Simulation summary

formula	space group	system	functional	remark	result
Al4TiGeO10	Amm2	Si substituting for Al (site 2 of 2), 25% Si	r2SCAN	-	lattice parameter a 10.01 Å; cell parameter along the b axis 3.517 Å; c-axis length 9.288 Å; doped-site bond distance d_avg, averaged over the 6 nearest neighbours 1.811 Å; atomic volume change ΔΩ/Ω0 2.144 %
tetragonal Sr2Pd4Ga3Al	P-4m2, no. 115	-	MS-B86bl	-	near-Fermi-level density of states (DOS, window half-width ≈ 0.4 eV) 0.511 states/eV per atom
tetragonal LuSbO4	P4/nbm, no. 125	-	WC	-	cell volume per atom 12.0 Å³/atom
orthorhombic Sr2PdCu4Sb3	C222, no. 21	Bi_Sb center (4-fold site), 1 in 9	PBEsol	-	near-Fermi-level density of states (DOS, window half-width ≈ 0.4 eV) 0.302 states/eV per atom
monoclinic KInP2S7	C2, no. 5	Ge_P center, 1 in 6	r2SCAN	-	substitutional energy 1.07 eV
Cu5Al	-	slab model of the (10-10) surface, about 8 Å thick ({11-20} on the underlying hexagonal axes), with Ru for the outermost Cu	r2SCAN	-	vacuum work function 4.82 eV
trigonal Ta10Ga6N	P-31m, no. 162	-	LDA	doubtful: the average over energy may be far from the value at the Fermi level itself, and can even change the other way	near-Fermi-level density of states (DOS, window half-width ≈ 0.4 eV) 0.407 states/eV per atom
rhombohedral GaSF	R3m, no. 160	two-dimensional (2D) nanosheet, 1 layer	r2SCAN	doubtful	ionization energy 7.43 eV
MgAl10O16	R3m	neutral O vacancy (site 4 of 8), 27-atom cell, from the pure elements	LAK	-	defect formation enthalpy ΔHf 7.20 eV
MnS2O6F2	P-3	neutral Cu interstitial, 33-atom cell, from the pure elements	LDA	doubtful: it includes the strain energy of another functional's geometry	defect formation enthalpy ΔHf 2.36 eV
tetragonal Ca4Pd2N	I4/mmm, no. 139	-	optB88-vdW	-	near-Fermi-level density of states (DOS, window half-width ≈ 0.4 eV) 0.438 states/eV per atom
YHf5N6	C2/m	-	r2SCAN	-	lattice parameter a 5.604 Å; cell parameter along the b axis 9.702 Å; c-axis length 5.614 Å
monoclinic Pb4SSe3	C2/m, no. 12	-	HSE06	-	formation enthalpy -0.59 eV per atom
hexagonal Y3RhGa3Sn2	P-62m, no. 189	-	r2SCAN+SOC	doubtful: it includes the strain energy of another functional's geometry	formation enthalpy -0.80 eV per atom
MnNiFe6Co6	Amm2	-	PBEsol	-	net spin moment 2.10 Bohr magnetons per atom
Cd2ZnSeTe2	Cmc21	(100) surface, 19.8 Å film	LDA	-	CBM depth below vacuum 4.55 eV
hexagonal Ba4CaAl5Sn	P-6m2, no. 187	Ba_i^× center, 33-atom cell	PBEsol	-	near-Fermi-level density of states (DOS, window half-width ≈ 0.4 eV) 0.413 states/eV per atom
Mg2Sc2Pt3	R-3m	(10-11) surface, 11.6 Å film	r2SCAN+SOC	-	near-Fermi-level density of states (DOS, window half-width ≈ 0.2 eV) 0.472 states/eV per atom
tetragonal Fe4CoSi	P4/mmm, no. 123	-	N12	-	net spin moment 1.65 Bohr magnetons per atom
tetragonal SrPt2CuGa	I-4m2, no. 119	-	PBEsol+SOC	-	cell volume per atom 18.9 Å³/atom
tetragonal HfZr3NbN5(1 1 0) surface	I4mm, no. 107	9.0 Å film	HSE06	-	computed bandgap energy 0.00 eV
tetragonal CaAu2GaAl	I-4m2, no. 119	-	PBEsol	-	lowest optical-branch frequency at the BZ center (negative for an imaginary mode) 60.10 cm^-1
Ca3Sn	P63/m	-	PET-OMat-S (machine-learned potential)	-	Voigt–Reuss–Hill shear modulus 15.15 GPa; Young's modulus E in the Hill approximation 36.93 GPa; C11 31.75 GPa; C12 8.92 GPa; C13 18.06 GPa; C33 59.30 GPa
tetragonal Sc5AuCu4	P4/mmm, no. 123	-	r2SCAN+D3(BJ)	-	near-Fermi-level density of states (DOS, window half-width ≈ 0.2 eV) 0.657 states/eV per atom